We ran PET-OMat-S (machine-learned potential) on ordered MgSe0.5S2.5 (#15) and found that its formation energy is -0.5 eV per atom.
When Pt(Mg) in rock-salt MgSe (substituted fraction x = 1/16) is calculated with DFT-LDA, the theoretical gap between filled and empty levels is 0.558 eV.
We ran GGA-PBEsol on Nb(Zr) in YSc2ZrSb2 (#107) (substituted fraction x = 1/5) and found that its density of states within about 0.4 eV of the Fermi level is 1.028 states/eV per atom.
We ran r2SCAN+rVV10 on Pd substituting for Rh in MnRh2S4 (I41/amd) (1 in 8) and found that its substitution energy is 1.2 eV.
When the (100) surface plane of BaAu2GaGe (#129) (9.2-Å-thick slab) is calculated with HSE06 hybrid DFT, the work function is 3.7 eV.
We ran HSE06 hybrid DFT on the (100) surface of Cd2OSe (Cmc21) (5.6 Å film) and found that its ionization potential is 5.8 eV.
When Mo(Ta) in TaRh (#129) (substituted fraction x = 1/16) is calculated with HSE06 hybrid DFT, the density of states within about 0.4 eV of the Fermi level is 0.619 states/eV per atom.
We ran HSE06 hybrid DFT on the (10-10) surface plane of Ti3Ni3GeSi2 (#189) (15.8-Å-thick slab) and found that its density of states within about 0.2 eV of the Fermi level is 0.346 states/eV per atom.
When S(O) in AgNCO (#11) (substituted fraction x = 1/8) is calculated with r2SCAN+D3(BJ), the lattice constant b is 5.772 Å, the lattice constant c is 5.749 Å, the mean distance from the doped site to its nearest neighbour is 1.610 Å and the change in volume per atom is 4.760 %.
When H(i)^0 in MgGa12 (#204) (supercell of 26 atoms) is calculated with HSE06 hybrid DFT, the density of states within about 0.4 eV of the Fermi level is 0.327 states/eV per atom.
We ran GGA-PBEsol on a neutral Ga-on-Fe antisite in FePt2Ga (I4/mmm) (32-atom cell, from the pure elements) and found that its formation energy is -0.6 eV.
When Mn substituting for Ta (3-fold site) in Ta2NbMoC3 (R3m) (1 in 8) is calculated with r2SCAN+rVV10, the substitution energy is 0.4 eV.
When the (11-20) surface of MgO (P63mc) (4.9 Å film) is calculated with SCAN, the ionization potential is 5.6 eV. Experimentally, MgO (Fm-3m) has an ionisation energy of 6.7 eV (MIES).
When Sr2TiPd3As4 (#115) is calculated with GGA-PBEsol, the density of states within about 0.4 eV of the Fermi level is 0.470 states/eV per atom.
We ran HSE06 hybrid DFT on Zr(Hf) (8-fold site) in Hf5Sn3 (#193) (substituted fraction x = 1/20) and found that its substitution energy is -0.3 eV.
We ran HSE06 hybrid DFT on the (11-20) surface plane of RbLiGeF6 (#149) (10.4-Å-thick slab) and found that its theoretical smallest direct gap is 5.697 eV.